With HSE06, we obtain for the In–La complex (In_Hf–La_Hf) in m-hafnium oxide (charge -1, spin 1/2, about C1 symmetry, nucleus: Hf with 7 O at 2.05 to 2.21 Å, 2.18 Å from the atom with the most spin) (remark: this charge is never the stable one; the isotropic part lacks core polarization) a principal component of A(¹⁷⁷Hf) with the smallest absolute value of -8.33 MHz, a principal component of A(¹⁷⁷Hf) with the second-largest magnitude of -8.77 MHz and a ¹⁷⁷Hf A-tensor eigenvalue of largest magnitude of -9.89 MHz. With r2SCAN, we obtain for F at the Al/TiN coincidence phase boundary with (111) planes facing each other and Ti-terminated TiN (most stable site, one solute atom per 0.90 nm², matched at 13:12 surface cells, rotated by 16.1°, TiN strained by -1.7% and -1.7%) (remark: an idealized interface, with no sites tried inside the TiN) a shortest F-Al distance from the solute of 1.72 Å, a local magnetic moment of the F solute from Hirshfeld analysis of 0.00 μB and a Voronoi atomic volume of segregated F of 16.9 Å³.